Calculated properties

ZnAlAsSe (space group R3m) by G0W0@r2SCAN (with r2SCAN's spin-orbit coupling added) => theoretical least direct gap by G0W0 with spin-orbit coupling 2.75 eV, theoretical excess of the least direct gap over the band gap by G0W0 with spin-orbit coupling 0.00 eV
Ba2Ga3Sn (space group P3m1) by r²SCAN => density 5.48 g/cm³, energy above competing phases 25 meV/atom, cohesive energy 3.27 eV/atom, states at Fermi level 0.33 per eV per atom
Cd5TeS4 (space group I-4m2) by Boltzmann equation in r2SCAN+rVV10 => share of the lattice thermal conductivity that is tunnelling between modes at 300 K by the Boltzmann equation in r2SCAN 3.10 %, ratio of the best direction's lattice thermal conductivity to the worst's at 300 K by the Boltzmann equation in r2SCAN 1.62, lattice thermal conductivity in its worst direction at 300 K by the Boltzmann equation in r2SCAN 2.46 W/(m K), mean width of the phonons, as a share of their frequency, in r2SCAN with dispersion forces at 300 K 1.5 %, mean lattice thermal conductivity at 300 K by the Boltzmann equation in r2SCAN 3.48 W/(m K)
Ag5Au3 (space group Cmmm), (001) surface by r²SCAN => surface energy 1.03 J/m2
Cu4BiP10 (space group R3m) by r2SCAN, from the optical spectrum => plasma energy of the free electrons 2.51 eV
SrAs2P (space group C2/m) by HSE => theoretical band gap 0.07 eV
K2NiO2 (space group I4/mmm), temperature: 300, grain: 20, mass of: O, mass: 39.0 by Boltzmann equation in r2SCAN+U, with O's mass set to 39 (remark: without scattering by spins) => mean lattice thermal conductivity at 300 K by the Boltzmann equation in r2SCAN+U, with one element's mass changed 3.05 W/(m K), lattice thermal conductivity in its best direction at 300 K by the Boltzmann equation in r2SCAN+U, with one element's mass changed 3.43 W/(m K), lattice thermal conductivity in its worst direction at 300 K by the Boltzmann equation in r2SCAN+U, with one element's mass changed 2.86 W/(m K), ratio of the best direction's lattice thermal conductivity to the worst's at 300 K by the Boltzmann equation in r2SCAN+U, with one element's mass changed 1.20, mean lattice thermal conductivity with one isotope of each element at 300 K by the Boltzmann equation in r2SCAN+U, with one element's mass changed 3.07 W/(m K), lattice thermal conductivity along a at 300 K by the Boltzmann equation in r2SCAN+U, with one element's mass changed 2.86 W/(m K)
BaCu2O2 (space group I41/amd), (100)-oriented surface by r2SCAN+U => surface energy 0.62 J/m2
La3Mg7Tl4 (space group Immm), (123)-oriented surface by r²SCAN => work function 3.63 eV
monoclinic Sr2CaWO6 by r²SCAN => density 5.93 g/cm³, energy above competing phases -38 meV/atom, cohesive energy 6.13 eV/atom
ScGa(BO3)2 (space group R-3) by r²SCAN => formation energy -2.80 eV/atom
BiNiO(AsO4) (space group P-1) by r²SCAN => largest atomic moment 1.66 μB, magnetisation 0.00 T, lead of parallel spins over the best other order -7 meV per magnetic atom
LaAsTe (space group Pnma), (102)-oriented surface by r2SCAN+D4 (remark: may be polar) => surface energy 0.80 J/m2
Ca2ZrO4 (space group Pbam) by r²SCAN => electronic permittivity by r2SCAN 3.83
ordered PbSe0.5S0.5 (space group R-3m) by r²SCAN => formation energy -0.67 eV/atom
PbZr2O6 (space group P-31m) by HSE => theoretical least direct gap 3.14 eV
Rb2BaO2 (space group P-3m1) by r2SCAN+rVV10 => shear modulus 13 GPa, Young's modulus 34 GPa
LuWO4 (space group P2/c) by r2SCAN+U (remark: without scattering by spins) => lattice thermal conductivity along a at 300 K by the Boltzmann equation in r2SCAN+U 7.44 W/(m K), lattice thermal conductivity along b at 300 K by the Boltzmann equation in r2SCAN+U 4.53 W/(m K), lattice thermal conductivity along c at 300 K by the Boltzmann equation in r2SCAN+U 7.74 W/(m K), lattice thermal conductivity in its best direction at 300 K by the Boltzmann equation in r2SCAN+U 8.15 W/(m K), mean lattice thermal conductivity with one isotope of each element at 300 K by the Boltzmann equation in r2SCAN+U 6.61 W/(m K)
palladium sulfate (space group C2/c) by r2SCAN+rVV10 => density 4.40 g/cm³, energy above competing phases 11 meV/atom, cohesive energy 4.24 eV/atom
NaMgVO4 (space group Cmcm) by r2SCAN+U (remark: without LO-TO splitting) => highest zone-center phonon frequency 942 cm-1
ScCrC2 (space group P63/mmc) by r²SCAN => formation energy -0.39 eV/atom
Mo2O3 (space group C2/m) by r²SCAN => theoretical band gap 0.00 eV
BiIn3Te2 (space group I4/mmm) by r2SCAN+rVV10 => shear modulus 24 GPa, Young's modulus 62 GPa
indium (space group I4/mmm) by GGA-PBEsol => bulk modulus 45 GPa; vs experiment: bulk modulus = 41.1 GPa (tetragonal, 298 K)
MgNiIn4 (space group P4/mmm), (113)-oriented surface, spin polarisation off by r2SCAN+rVV10 => surface energy 0.78 J/m2
MoRu8 (space group I4/mmm), (211) surface by r²SCAN => work function 4.44 eV
La5AlSi2O13 (space group Pm), (010)-oriented surface by r²SCAN (remark: may be polar) => surface energy 1.97 J/m2
CsCuO2 (space group Cmcm) by perturbation theory (r2SCAN+U) => electronic permittivity, as AMSET was given it 3.7
ordered CuAlTe0.5Se1.5 (space group C2) by PBEsol, with the gap widened to HSE06's => electronic permittivity with the gap widened to HSE06's 7.0, static permittivity with the gap widened to HSE06's 8.9
In3SiO6 (space group R-3) by phonons alone in r2SCAN, at 300 K => mean free path of electrons at 300 K in r2SCAN 4.5 nm
Na3GaF6 (space group P21/c), (10-2) surface by r²SCAN (remark: perhaps lowered by a distortion) => surface energy 0.52 J/m2
ordered PbZr0.75Ti0.25O3 (space group Pm) by r²SCAN => volume 14.2 Å³/atom